DFT (r2SCAN) gives γ-germanium nitride a Ge-projected mean phonon frequency of 269 cm-1 and a N-projected mean phonon frequency of 609 cm-1.
r2SCAN+rVV10 predicts that the rubidium cobalt sulfide Rb2CoS2 (Ibam) has a Rb-projected mean phonon frequency of 78 cm-1, a Co-projected mean phonon frequency of 167 cm-1 and a S-projected mean phonon frequency of 203 cm-1.
r2SCAN+U gives low-temperature tetragonal (LTT) Nd2NiO4 a Nd-projected mean phonon frequency of 137 cm-1, a Ni-projected mean phonon frequency of 254 cm-1 and an O-projected mean phonon frequency of 378 cm-1.
DFT (r2SCAN) predicts that O3-type sodium chromium disulfide has a Na-projected mean phonon frequency of 170 cm-1, a Cr-projected mean phonon frequency of 231 cm-1 and a S-projected mean phonon frequency of 253 cm-1.
DFT (r2SCAN) predicts that ZnIrTaO6 (P42nm) has a Zn-projected mean phonon frequency of 171 cm-1, an Ir-projected mean phonon frequency of 204 cm-1, a Ta-projected mean phonon frequency of 152 cm-1 and an O-projected mean phonon frequency of 457 cm-1.
DFT (r2SCAN) predicts that pyroxene CaZnGe2O6 has a Ca-projected mean phonon frequency of 210 cm-1, a Zn-projected mean phonon frequency of 171 cm-1, a Ge-projected mean phonon frequency of 296 cm-1 and an O-projected mean phonon frequency of 461 cm-1.
DFT (r2SCAN) gives the scandium titanium oxide Sc2TiO5 (Cmcm) a Sc-projected mean phonon frequency of 297 cm-1, a Ti-projected mean phonon frequency of 304 cm-1 and an O-projected mean phonon frequency of 433 cm-1.
r2SCAN+rVV10 predicts that the cesium hafnium sulfide Cs2HfS3 (Cmcm) has a Cs-projected mean phonon frequency of 57 cm-1, a Hf-projected mean phonon frequency of 129 cm-1 and a S-projected mean phonon frequency of 219 cm-1.
r2SCAN+rVV10 predicts that the bismuth aluminum sulfide BiAlS3 (P2_1/c) has a Bi-projected mean phonon frequency of 77 cm-1, an Al-projected mean phonon frequency of 294 cm-1 and a S-projected mean phonon frequency of 242 cm-1.
DFT (r2SCAN) gives ZnSb2O6 (P42/mnm) a Zn-projected mean phonon frequency of 181 cm-1, a Sb-projected mean phonon frequency of 241 cm-1 and an O-projected mean phonon frequency of 474 cm-1.
r2SCAN+rVV10 gives copper(I) sulfate (Fddd) a Cu-projected mean phonon frequency of 145 cm-1, a S-projected mean phonon frequency of 669 cm-1 and an O-projected mean phonon frequency of 510 cm-1.
DFT (r2SCAN) predicts that BeGeAsP (Cc) has a Be-projected mean phonon frequency of 499 cm-1, a Ge-projected mean phonon frequency of 202 cm-1, an As-projected mean phonon frequency of 187 cm-1 and a P-projected mean phonon frequency of 313 cm-1.
DFT (r2SCAN) gives K2TiF6 (P-3m1) a K-projected mean phonon frequency of 116 cm-1, a Ti-projected mean phonon frequency of 364 cm-1 and a F-projected mean phonon frequency of 279 cm-1.
DFT (r2SCAN) predicts that Sm2O2(CN2) (P-3m1) has a Sm-projected mean phonon frequency of 147 cm-1, a C-projected mean phonon frequency of 850 cm-1, an O-projected mean phonon frequency of 428 cm-1 and a N-projected mean phonon frequency of 549 cm-1.
DFT (r2SCAN) predicts that the manganese titanium sulfide Mn2TiS4 (Imma) has a mean vibrational frequency of 203 cm-1, a θD (from mean phonon frequency) of 389 K, a maximum phonon gap width Δω_max of 18 cm-1, a phonon zero-point energy EZP of 37.7 meV per atom and a specific isochoric heat capacity cv at T = 298 K of 0.557 J/(g K).
DFT (r2SCAN) gives Sn2ClF3 (P2_13) a Sn-projected mean phonon frequency of 109 cm-1, a Cl-projected mean phonon frequency of 107 cm-1 and a F-projected mean phonon frequency of 259 cm-1.